According to r2SCAN, nitrogen-doped SiGe (F-43m) with a dopant concentration of 7.3×10²⁰ atoms/cm³ (3.12% of the silicon replaced) (ordered alloy, periodic array of neutral dopants, at the undoped r2SCAN lattice, no spin-orbit coupling) (remark: not checked against measurements; one dopant per cell can't show mixed charge states) has a no. of free carriers per dopant (host conduction or valence band) of 0.00. At the r²SCAN molecular dynamics level, one impact of a neutral 35 eV Ar atom on Ru(0001) without adsorbates (incident along the normal, aimed at a point 0.1 Å from the middle of the widest gap between the top atoms, on a line that passes 1.46 Å from Ru at the top and 1.58 Å from Ru at the top, slab at 0 K) (remark: one trajectory, not a mean) shows a d_max(Ar) below the top atom of the target (negative above it) of 0.25 Å, a closest-approach distance r_min of the projectile to any ruthenium atom of 1.66 Å and a maximum Ru recoil energy in the slab of 6.36 eV. According to r²SCAN+rVV10, a shorted capacitor of wurtzite AlN (0001) between Ti-ended TiN(111) electrodes (12 cation planes thick, rock-salt TiN strained to fit the film, abrupt single-domain model, planes counted from the interface that the polarization points away from) (remark: not checked against measurements) has a cation ⟨q_Bader⟩ in cation layer 7 of 2.40 e, a cation ⟨q_Bader⟩ in cation layer 8 of 2.40 e, a cation ⟨q_Bader⟩ in cation layer 9 of 2.40 e, a cation ⟨q_Bader⟩ in cation layer 10 of 2.40 e, a cation ⟨q_Bader⟩ in cation layer 11 of 2.40 e and a cation ⟨q_Bader⟩ in cation layer 12 of 1.46 e. According to rev-vdW-DF2, the reaction CH3CH2CH3* → CH3CH2CH2* + H* on Sc/Si-terminated ScSi(010) (axes c < a < b) (remark: this method missed its lab check; the program warned about an electronic state) has an activation energy from the adsorbed reactant of 1.19 eV and a transition-state energy referenced to the vapor-phase reactant of 0.68 eV. At the r2SCAN level, Ti_Ga in beta-Ga₂O₃ (on the 4i site with 6 O neighbours at a mean 2.00 Å) (remark: this charge state isn't settled) shows a shortest Ti–O bond length, q = 0 of 1.95 Å and an off-center distance of the Ti dopant, charge state 0 of 0.03 Å. At the rev-vdW-DF2 level, the decomposition of the HBr adsorbate to Br and H adatoms on molybdenum (111) (remark: this method missed its lab check; the saddle is mainly another motion than the bond's breaking) shows an activation energy from the adsorbed reactant of 0.05 eV and a transition-state energy referenced to the vapor-phase reactant of -0.40 eV. According to r²SCAN-D4//PBE0-D3(BJ), the gas-phase reaction Si2H6 + NH3 → SiH3(NH2) + SiH4 (remark: not checked against measurements) has a ΔH_298K for the reaction of -38.1 kJ/mol. According to rev-vdW-DF2, CO₂ on pristine TiN(111) with an outermost Ti layer (coverage 1.08 per nm², reacted: split into CO (on Ti) and O (on Ti), 1 C-O bond opened) (remark: the same calculation in r2SCAN+rVV10 missed its lab check; other products may be lower) has an energy change on reactive adsorption of the gas-phase molecule (negative if exothermic) of -5.66 eV. According to rev-vdW-DF2, the dissociation of adsorbed CCHCHC(O)CHC into adsorbed CCHCHCCHC and O on Rh(111) (remark: not checked against measurements) has a ΔE_rxn (species adsorbed separately) of -0.36 eV. According to HSE06-D3(BJ)//r²SCAN+rVV10, the etch step (*C)3SiH + HF(g) + H2O(g) → (*C)3SiF + H2(g) + H2O(g) (HF replacing H, with H2O as the proton's relay) on 4H-SiC(0001), with one H on each top Si atom (0.98 nm² cell) (remark: not checked against measurements; on the hexagonally stacked one of this polytype's two terraces) has a total binding energy of the two coadsorbed reactants relative to the free molecules and surface (negative if bound) of -0.64 eV, a ΔE_rxn with reactants and products at infinite separation of -1.18 eV, an energy of the adsorbed products relative to the separated reactants of -1.45 eV and a total desorption energy of the two gaseous products of 0.27 eV. At the r2SCAN level, an O atom (bonded to 2 In and 1 Zn; 3.05 Å from the defect) at an O vacancy holding two H (charge +2; as one H on metal and a hydroxyl; the missing O was bonded to 3 Zn; nearest metals Zn at 1.8 Å, Zn at 2.2 Å, Zn at 2.5 Å, Zn at 3.2 Å and In at 3.7 Å) in amorphous InGaZnO4 (cooled at 270 K/ps) (remark: not checked against measurements; a learned potential made the glass; without the cell's charged background, about 0.2 eV higher per unit of positive charge; with the core hole its sign may differ) shows an initial-state O 1s core-level shift (CLS) from the mean O binding energy in the defect-free film of -0.14 eV and an O 1s binding energy shift without final-state effects, relative to the same atom in the absence of the defect of 0.09 eV. At the ωB97X-D3(BJ) level, gaseous Ta(NtBu)(NEtMe)2 (name: (tert-butylimido)bis(ethylmethylamido)tantalum) shows a net atomic charge of tantalum in the Hirshfeld scheme of 0.52 e, a Hirshfeld charge of the tert-butylimido group of -0.32 e, a least positive Hirshfeld charge on one ethylmethylamido ligand of -0.11 e, a most positive Hirshfeld charge on one ethylmethylamido ligand of -0.08 e, a Hirshfeld ρs(Ta) of 0.96 and a NtBu spin population (Hirshfeld) of 0.00.